Computed values

| Crystal | System | Functional | Remark | Ti 2p3/2 core-level binding energy relative to EF (calibrated against one experimental peak) [eV] |
|---|---|---|---|---|
| bare TiN(100) | surface Ti atom (bonded to 5 N, and to N of the adsorbate; 0.1 Å below the adsorbate-free surface's top heavy atom; one of 2 alike) beside intact adsorbed SiMe2(NMe2)2, coverage 0.86 per nm² | RPBE ΔSCF on r2SCAN+rVV10 geometries | its lab check passed, but had no case like this; its calibration, in a metal, may not carry over; the hole is probably overscreened in this small cell | 454.88 |
| clean C54-TiSi2(001) | surface Ti atom (bonded to 8 Si, and to Cl of the adsorbate; 0.1 Å above the adsorbate-free surface's top heavy atom; one of 2 alike) beside reacted Cl2 (split into 2 × Cl (on Ti)), surface coverage 0.64 nm⁻² | PBEsol ΔSCF on r2SCAN+rVV10 geometries | its lab check passed, but had no case like this; the thin slab distorts; the surface is metastable, as it has a lower form; its calibration, in a metal, may not carry over; other products may be lower | 454.23 |